Simulation summary

Crystal  Symmetry  Case  Functional  Result
Hg2SeTe3Zn2  Pm  (001) biaxial strain, ε = -2%  Stillinger-Weber (force field)  ΔE vs. the undeformed cell 5.722 meV per atom; average in-plane normal stress (+ tensile, − compressive) -1.593 GPa
MoO6W  Cmm2  -1.5% [001] uniaxial strain  GGA-PBE  ΔE vs. the undeformed cell 0.772 meV per atom; σ (uniaxial, tension positive) -1.021 GPa
Co5Ir3  Fmm2  (100) biaxial strain, ε = -2.4%  SevenNet-0 (machine-learned potential)  ΔE vs. the undeformed cell 12.61 meV per atom; average in-plane normal stress (+ tensile, − compressive) -6.851 GPa
SeTeW  P-6m2  (0001) biaxial strain, ε = +1%  PBE+D3(BJ)  ΔE vs. the undeformed cell 2.572 meV per atom; average in-plane normal stress (+ tensile, − compressive) 1.895 GPa
CNNb2  R-3m  (0001) biaxial strain, ε = -2.25%  SevenNet-l3i5 (machine-learned potential)  ΔE vs. the undeformed cell 13.19 meV per atom; average in-plane normal stress (+ tensile, − compressive) -8.461 GPa
Cd2SSe  P3m1  (11-20) biaxial strain, ε = +0.75%  Stillinger-Weber (force field)  ΔE vs. the undeformed cell 1.099 meV per atom; average in-plane normal stress (+ tensile, − compressive) 0.885 GPa
Al3GaMg2O8  Cm  -1.2% [010] uniaxial strain  GGA-PBEsol  ΔE vs. the undeformed cell 0.780 meV per atom; σ (uniaxial, tension positive) -1.923 GPa
Al2GaN3  P3m1  (11-20) biaxial strain, ε = +1%  PET-OMat-S (machine-learned potential)  ΔE vs. the undeformed cell 2.798 meV per atom; average in-plane normal stress (+ tensile, − compressive) 4.056 GPa
AlGa4InP6  Cm  (100) biaxial strain, ε = +1%  GFN1-xTB (tight binding)  ΔE vs. the undeformed cell 1.938 meV per atom; average in-plane normal stress (+ tensile, − compressive) 1.359 GPa
51R-CSi  -  under biaxial strain of +1.6% in the (0001) plane, other dimensions fixed  GGA-PBE  ΔE vs. the undeformed cell 9.409 meV per atom; average in-plane normal stress (+ tensile, − compressive) 8.759 GPa
hcp Ni  -  +1.6% [1-100] uniaxial strain  MEAM (force field)  ΔE vs. the undeformed cell 2.253 meV per atom; σ (uniaxial, tension positive) 4.089 GPa
wurtzite AlP  P63mc  +2% uniaxial strain along [1-100]  GFN1-xTB (tight binding)  ΔE vs. the undeformed cell 2.663 meV per atom; σ (uniaxial, tension positive) 1.979 GPa
NbSSe  -  two-dimensional (2D) nanosheet, uniaxial ΔL/L_0 = +4.5% along the in-plane direction orthogonal to a shortest lattice vector  CHGNet 0.3.0 (machine-learned potential)  ΔE vs. the undeformed cell 7.404 meV per atom; 2D uniaxial stress σ (positive in tension) 1.808 N/m
ZrNbN2  P4/mmm  -1% uniaxial strain along [110]  PET-OMat-S (machine-learned potential)  ΔE vs. the undeformed cell 1.780 meV per atom; σ (uniaxial, tension positive) -5.018 GPa
NbO6Pb2Ti  P4/mmm  (110) biaxial strain, ε = +1.2%  PET-OMat-S (machine-learned potential)  ΔE vs. the undeformed cell 3.111 meV per atom; average in-plane normal stress (+ tensile, − compressive) 3.124 GPa
Ge2SiSn  P3m1  (0001) biaxial strain, ε = -0.75%  PET-OMat-S (machine-learned potential)  ΔE vs. the undeformed cell 1.132 meV per atom; average in-plane normal stress (+ tensile, − compressive) -0.942 GPa